Computed values

We ran DFT-PBEsol on hexagonal trinickel nitride (Ni3N) (No. 182) and found that its density is 8.303 g/cm³, its mean distance to the nearest neighbour is 1.859 Å, its lattice constant a is 4.550 Å, its lattice constant c is 4.241 Å and its mean distance from the Ni site to its 2 nearest neighbours is 1.859 Å. Experimentally, it has a = 4.62, c = 4.3 Å (hexagonal, recovered from 20 GPa and 2000 K, electron diffraction). Experimentally, Ni3N (hexagonal, P6322) has a density of 7.66 g/cm³.
When PbSn2ZnS4 (P2/m) is calculated with DFT (r2SCAN), the density is 5.750 g/cm³, the mean distance to the nearest neighbour is 2.728 Å, the lattice constant a is 6.866 Å, the lattice constant b is 4.056 Å, the lattice constant c is 6.998 Å and the β of the conventional cell is 108.9 °.
When orthorhombic Ag2 Hg1 S2 Sn1 Te2 (No. 39) is calculated with DFT (r2SCAN), the density is 6.091 g/cm³, the mean distance to the nearest neighbour is 2.585 Å, the lattice constant a is 8.706 Å, the lattice constant b is 8.899 Å, the lattice constant c is 12.03 Å and the mean distance from the Sn site to its 4 nearest neighbours is 2.610 Å.
When rhombohedral Hf1 Mg1 Mn2 O6 (No. 146) is calculated with DFT (r2SCAN), the density is 6.324 g/cm³, the mean distance to the nearest neighbour is 1.981 Å, the lattice constant a is 5.157 Å, the lattice constant c is 13.98 Å and the mean distance from the Hf site to its 6 nearest neighbours is 2.082 Å.
We ran DFT-PBEsol on MnMoP2 (P63/mmc) and found that its density is 6.756 g/cm³, its mean distance to the nearest neighbour is 2.329 Å, its lattice constant a is 3.204 Å, its lattice constant c is 11.77 Å and its mean distance from the Mo site to its 6 nearest neighbours is 2.438 Å.
When tetragonal Mn1 Pd8 (No. 139) (spins antiparallel between neighbouring (110) planes) is calculated with DFT-PBEsol, the density is 11.59 g/cm³ and the mean distance to the nearest neighbour is 2.707 Å.
We ran DFT (r2SCAN) on tetragonal Hf5 In11 (No. 99) and found that its density is 10.25 g/cm³, its mean distance to the nearest neighbour is 3.053 Å, its lattice constant a is 4.334 Å, its lattice constant c is 18.59 Å and its mean distance from the Hf site to its 12 nearest neighbours is 3.132 Å.
When trigonal Hf3 S5 Ta1 Te3 (No. 156) is calculated with rev-vdW-DF2, the density is 7.277 g/cm³, the mean distance to the nearest neighbour is 2.609 Å, the lattice constant a is 3.644 Å, the lattice constant c is 25.00 Å and the mean distance from the Ta site to its 3 nearest neighbours is 2.501 Å.
We ran DFT (r2SCAN) on orthorhombic Co2 Ni1 Ru3 (No. 38) and found that its density is 10.81 g/cm³, its mean distance to the nearest neighbour is 2.554 Å, its lattice constant a is 4.150 Å, its lattice constant b is 2.630 Å, its lattice constant c is 13.50 Å and its mean distance from the Ni site to its 12 nearest neighbours is 2.573 Å.
We ran DFT (r2SCAN) on Ti3Sb (Pm-3n) (-1.6% biaxial strain in the (001) plane) and found that its density is 6.374 g/cm³, its mean distance to the nearest neighbour is 2.643 Å, its shortest distance from Ti to its first shell of neighbours is 2.535 Å, its longest distance from Ti to its first shell of neighbours is 3.207 Å and its strain normal to the (001) plane is 1.143 %.
We ran DFT (r2SCAN) on Os3Pd4 (C2/m) and found that its density is 16.35 g/cm³, its mean distance to the nearest neighbour is 2.638 Å, its lattice constant a is 8.695 Å, its lattice constant b is 3.827 Å, its lattice constant c is 6.143 Å and its β of the conventional cell is 98.14 °.
We ran DFT-PBEsol on monoclinic Co4 Ni3 Pt1 (No. 10) and found that its density is 11.34 g/cm³, its mean distance to the nearest neighbour is 2.448 Å, its lattice constant a is 4.343 Å, its lattice constant b is 2.524 Å, its lattice constant c is 8.237 Å and its β of the conventional cell is 100.0 °.
We ran DFT (r2SCAN) on orthorhombic La1 P4 Sc1 Y2 (No. 74) (ordered Imma structure with 46% unlike-atom pairs) and found that its density is 4.343 g/cm³, its mean distance to the nearest neighbour is 2.824 Å, its lattice constant a is 8.066 Å, its lattice constant b is 8.078 Å and its lattice constant c is 11.40 Å.
We ran hybrid DFT (HSE06) on orthorhombic Ag2 Mg1 Sn1 Te4 (No. 40) and found that its density is 5.349 g/cm³, its mean distance to the nearest neighbour is 2.772 Å, its lattice constant a is 9.219 Å, its lattice constant b is 9.177 Å and its lattice constant c is 12.76 Å.
When monoclinic Br1 I1 La2 O1 (No. 12) is calculated with r2SCAN+D3(BJ), the density is 5.147 g/cm³, the mean distance to the nearest neighbour is 2.668 Å, the lattice constant a is 21.25 Å, the lattice constant b is 4.227 Å, the lattice constant c is 7.219 Å and the β of the conventional cell is 95.04 °.
When tetragonal Hf2 Pb3 S7 (No. 139) is calculated with hybrid DFT (HSE06), the density is 6.757 g/cm³, the mean distance to the nearest neighbour is 2.604 Å, the lattice constant a is 4.926 Å, the lattice constant c is 24.37 Å and the mean distance from the Pb site to its first shell of neighbours is 3.356 Å.
When monoclinic Ag2 Ge1 S3 Se1 Sr1 (No. 4) is calculated with hybrid DFT (HSE06), the density is 4.822 g/cm³, the mean distance to the nearest neighbour is 2.413 Å, the lattice constant a is 7.132 Å, the lattice constant b is 6.854 Å, the lattice constant c is 7.765 Å and the β of the conventional cell is 90.83 °.
When tetragonal Au4 Ni3 (No. 139) (spins antiparallel between neighbouring (110) planes) is calculated with DFT-PBEsol, the density is 16.18 g/cm³ and the mean distance to the nearest neighbour is 2.552 Å.
We ran DFT (r2SCAN) on hexagonal Cu2 In1 Ni2 Sb1 (No. 187) and found that its density is 9.284 g/cm³, its mean distance to the nearest neighbour is 2.529 Å, its lattice constant a is 4.357 Å, its lattice constant c is 5.233 Å and its mean distance from the Sb site to its 11 nearest neighbours is 2.716 Å.
When orthorhombic Ga1 In1 O3 (No. 63) is calculated with DFT-PBEsol, the density is 7.495 g/cm³, the mean distance to the nearest neighbour is 2.029 Å, the lattice constant a is 2.985 Å, the lattice constant b is 9.748 Å, the lattice constant c is 7.083 Å and the mean distance from the In site to its 6 nearest neighbours is 2.271 Å.
We ran r2SCAN+D3(BJ) on trigonal Se4 Ta1 Te2 Zr2 (No. 156) and found that its density is 6.413 g/cm³, its mean distance to the nearest neighbour is 2.737 Å, its lattice constant a is 3.687 Å, its lattice constant c is 20.56 Å and its mean distance from the Zr site to its 6 nearest neighbours is 2.708 Å.
When trigonal Ni2 Pd7 Sb1 Sn2 (No. 164) is calculated with DFT-PBEsol, the density is 11.15 g/cm³, the mean distance to the nearest neighbour is 2.666 Å, the lattice constant a is 4.404 Å, the lattice constant c is 10.83 Å and the mean distance from the Pd site to its first shell of neighbours is 2.825 Å.
We ran DFT-PBEsol on Cd2HgZn2Te5 (I-4m2) and found that its density is 6.263 g/cm³, its mean distance to the nearest neighbour is 2.711 Å, its lattice constant a is 4.465 Å and its mean distance from the Cd site to its 4 nearest neighbours is 2.798 Å.
We ran DFT-PBEsol on CaCoSb2 (P4/nmm) and found that its density is 6.377 g/cm³, its mean distance to the nearest neighbour is 2.807 Å, its lattice constant a is 4.264 Å, its lattice constant c is 9.813 Å and its mean distance from the Co site to its 4 nearest neighbours is 2.502 Å.